Simulation summary

| formula | symmetry | case | functional | remark | result |
|---|---|---|---|---|---|
| H-transfer step from adsorbed CH3CH(CH3)NC to the Ni(111) surface, CH3CH(CH3)NC* → CH3CH(CH2)NC* + H* | - | - | harmonic transition-state theory on rev-vdW-DF2 | this method missed its lab check on barriers | log10 of the forward rate coefficient in s⁻¹ at 200 °C 4.0; log10 of the forward rate coefficient in s⁻¹ at 300 °C 5.4; log10 of the forward rate coefficient in s⁻¹ at 400 °C 6.5; log10 of the reverse rate constant in s⁻¹ at 300 °C, per site at unit coverages 8.5 |
| rhombohedral YOF | R-3m | Ti on Y's site, with the pure elements as reservoirs | rev-vdW-DF2 with HSE06 band edges | not checked against measurements | defect formation energy E^f for a mid-gap Fermi level 2.24 eV; energetically most favorable charge state, Fermi level halfway between VBM and CBM 1 e |
| Cr(CO)6 on the bare (010) surface of orthorhombic NiSi (Pnma, b the shortest lattice parameter) | - | coverage 0.89 per nm², intact | rev-vdW-DF2 | the thin slab distorts; the surface is metastable, as it has a lower form; at best metastable, as a reacted form is lower in r2SCAN+rVV10 | shortest O(adsorbate)-Si(surface) bond length 1.69 angstrom |
| the reaction Al(N(CH3)2)(Cp)* → Al(N(CH3)2)* + (Cp)* on Al-terminated Al3Ti(110) | - | - | rev-vdW-DF2 | the saddle has no imaginary mode on a rigid slab | stretched Al-C bond length in the TS geometry (bond breaking) 4.17 angstrom; Bader charge on the adsorbate in the transition state (net) -1.18 e; zero-point energy correction to the forward activation energy -0.05 eV |
| Co(0001) with adsorbed CoF | - | - | rev-vdW-DF2 | - | d_min(Co_ads-Co_surf) 2.28 angstrom; Co–F bond length in the adsorbate 1.75 angstrom |
| amorphous Ga-Zn oxide (Ga:Zn = 5:1) | - | Ga atom (neighbours O at 1.80, 1.83 and 1.84 Å; nearest metal Ga at 2.51 Å; 4.83 Å from the defect) with the most spin in its sphere at an O vacancy holding one H (charge 0; as H on metal; the missing O was bonded to 3 Ga; nearest metals Ga at 1.7 Å, Ga at 1.8 Å, Ga at 2.4 Å, Ga at 3.4 Å and Ga at 3.7 Å) | r2SCAN | not checked against measurements; a learned potential made the glass; this method's Ga and In couplings were 30 to 70% too small in two measured radicals; the isotropic part lacks core polarization; this form is never the stable one in HSE06 | a_iso for ⁶⁹Ga 1101 MHz; smallest-magnitude ⁶⁹Ga A-tensor principal value 1024 MHz; ⁶⁹Ga hyperfine coupling A_yy (intermediate-magnitude principal value) 1026 MHz; ⁶⁹Ga hyperfine tensor eigenvalue of greatest magnitude 1254 MHz |
| OH-terminated amorphous Al2O3 (7.2 OH nm⁻²) | - | ethanethiol adsorbed, 1.11 nm² cell | transition-state theory on r2SCAN+rVV10 | not checked against measurements; one patch of a glass that a learned potential made; the slab has a lower form | Arrhenius E_a for molecular desorption at 250 °C 0.73 eV; log10 of the frequency factor for molecular desorption in s⁻¹ at 250 °C 17.0; log10 k_des (k_des in s⁻¹) for desorption of the intact molecule at 150 °C 8.3; log10 k_des (k_des in s⁻¹) for desorption of the intact molecule at 250 °C 10.0; log10 k_des (k_des in s⁻¹) for desorption of the intact molecule at 350 °C 11.1; log10 k_des (k_des in s⁻¹) for desorption of the intact molecule at 450 °C 11.9 |
| gas-phase ion-pair formation e⁻ + Hnacnac → CH3NC(CH3)CHCCH3⁺ (rearranged) + NHMe⁻ + e⁻ | - | parent molecule: N,N'-dimethyl-2,4-pentanediimine (enamine) | B2GP-PLYP-D3(BJ)//ωB97X-D3(BJ) | not checked against measurements | thermochemical threshold at 0 K 9.10 eV |
| reaction Mo(C6H6)2* → Mo(cyclo[CCHCHCHCHCH])(C6H6)* + H* on Mo/N-terminated β-Mo2N(001) | - | - | rev-vdW-DF2 | this method missed its lab check | intrinsic activation energy of the surface step, from the adsorbed reactant 0.28 eV; apparent activation barrier, referenced to the gas-phase reactant -1.42 eV |
| electron-impact production of S⁺ from gaseous ZrS with neutral Zr and 2 free electrons in the final state | - | - | ωB97M-V//ωB97X-D3(BJ) | not checked against measurements; a ground state's spin is unsure; spin-contaminated; an atom's spin-orbit lowering may be too small | thermochemical threshold at 0 K 15.84 eV |
| added La atom in a-Si3N4 | - | charge 0, mean over cells' lowest sites | r2SCAN | a learned potential made the glass; the guest binds to a flaw of the glass in some cells; charge or spin leaves the guest in some cells | q_Bader(La) 1.94 e; total magnetic moment 1 Bohr magnetons |
| the gas-phase dissociative ionization e⁻ + CoCl2(OMe2) → CoCl2⁺ + Me2O + 2 e⁻ | - | - | r2SCAN-D4//ωB97X-D3(BJ) | not checked against measurements | thermochemical threshold at 0 K 10.79 eV |
| gas-phase ion-pair dissociation e⁻ + SO2(OH) → SO(OH)⁺ + O⁻ + e⁻ | - | - | CCSD(T)//ωB97X-D3(BJ) | not checked against measurements | thermochemical threshold at 0 K 11.09 eV |
| H3PO4-mediated Ga–As bond scission in the GaAs model cluster Ga(OH)2(H2O)-AsH2 in water | - | 6 further explicit waters, etchant at 1 mol/L, a path on which the metal first binds the new group | PBE0-D3(BJ)/SMD//B3LYP-D4 | this method missed its lab check; the metal has fewer neighbors than in many solids, so may react far more easily than its film; the metal may hold too few waters; ωB97M-V's barriers on metals are below measured ones | largest free energy barrier at 25 °C measured from the reactants or any preceding minimum 73.5 kJ/mol; log10 of the Eyring rate constant per bond (s⁻¹) at 25 °C and 1 M etchant -0.1 |
| extra Sr atom in OSG (SiCOH) with a methyl group on every Si | - | charge +2, Fermi level at mid-gap, mean over cells' lowest sites | r2SCAN | not checked against measurements; the glass is a bond-switching model | solution energy relative to bulk Sr -0.87 eV; solution energy (atomic Sr reference) -2.70 eV |
| hydroxylated (-111) surface of monoclinic HfO2 with 2.3 terminal and 2.3 bridging OH groups per nm² | - | Hf atom (in HfI2; bonded to 2 I, and to 3 O of the surface) of the adsorbed product of the step O-H* + O-HfI3* → (O)2HfI2* + HI (earlier: HfI4 binds at O-H and loses I as HI), coverage 0.76 per nm² | r2SCAN ΔSCF on r2SCAN+rVV10 geometries | its lab check passed, but had no case like this; its calibration, in a metal, may not carry over; the product may have lower forms; less sure for a transition metal in a compound | binding energy E_b of the hafnium 4f7/2 level with respect to the vacuum level of the surface without adsorbates (calibrated to one measured line) 21.07 eV |
| interstitial hydrogen in amorphous indium gallium zinc oxide (In:Ga:Zn = 3:1:2) | - | mean over samples, Fermi level at the conduction band minimum, against ½H2 | HSE06 (relaxed in HSE06) | a learned potential made the glass; not checked against measurements | ΔE_f of the most stable configuration among the sites, q = +1 -1.25 eV; formation energy at the energetically preferred site for net charge -1, taking only the hydride form for the -1 state 0.77 eV |
| gas-phase ion-pair formation e⁻ + Co(acac)3 → Co(acac)2⁺ + acac⁻ + e⁻ | - | acac: acetylacetonato | PBE0-D3(BJ)//ωB97X-D3(BJ) | not checked against measurements | thermochemical threshold at 0 K 6.28 eV |
| 2H-WSe2 | P63/mmc | P on Se's site next to interstitial H, 2H polytype, at the measured lattice, charge 0, C3v symmetry, local vibrational mode: the highest of 4, mainly a stretch of P-H | r2SCAN | - | proportion of the vibrational mode's kinetic energy localised on the hydrogen of the defect 0.97; proportion of the vibrational mode's kinetic energy localised on the phosphorus of the defect 0.03; tilt of the defect H atom's oscillation direction away from the c-axis 0 degrees |
| non-crystalline InGaZnO4 formed by cooling at 270 kelvin per picosecond | - | In atom (bonded to 5 O; 3.35 Å from the defect) at an O vacancy (charge 0; the missing O was bonded to 2 Ga and 1 Zn; nearest metals Zn at 1.6 Å, Ga at 1.8 Å, Ga at 1.8 Å, Zn at 3.2 Å and In at 3.4 Å) | LAK on r2SCAN geometries | such values missed their lab check, which had only other elements; a learned potential made the glass | ¹¹⁵In C_Q 185 MHz |
| polar orthorhombic ZrO2 (space group 29) with cation-site Er at 6.25% and compensating O vacancies on 1.56% of the O sublattice | - | (111) film at -2% biaxial strain, one quasi-random Zr30Er2O63 cell | r2SCAN | not checked against measurements | average low-frequency dielectric constant at constant strain 25.0; static dielectric constant normal to the film at fixed strain 25.5; mean optical dielectric constant 4.96; ε_11^S (static, a = long axis) 20.6; low-frequency dielectric constant along [010], clamped cell 25.6; static dielectric constant parallel to the polarization axis c at constant strain 28.7 |
| pristine GaN (10-10) facet | - | Cl atom (in C2H6ClSi; bonded to Si, and to Ga of the surface) of reacted SiMe3Cl (split into C2H6ClSi (on Ga and N) and CH3 (on Ga)), coverage 1.01 per nm² | HSE06 ΔSCF on r2SCAN+rVV10 geometries | its lab check passed, but had no case like this; other products may be lower | binding energy E_b of the chlorine 2p3/2 level with respect to the vacuum level of the surface without adsorbates (calibrated to one measured line) 205.22 eV |
| stepped Cu(100) with a single Cu adatom and a close-packed step having Bi at every second edge position | - | - | RPBE | the adatom is metastable, as it's lower once it enters or rearranges the surface; the added element's arrangement is assumed | adatom energy at the step bottom relative to the terrace -0.253 eV |
| Tl substituting for Au at the Σ7 (321)[-111] symmetric tilt grain boundary in fcc Au | - | one Tl atom per 0.32 nm² of boundary, pulled along its normal at 0 K with the lateral lattice held, 44-site bicrystal 5.1 Å across at its narrowest with boundaries 12 Å apart | RPBE | not checked against measurements; a rearranged structure's, as it gave way in part first, so it may depend much on the loading steps; usually a few % past an instability | peak normal stress σ_max in an ab initio tensile test 4.1 GPa |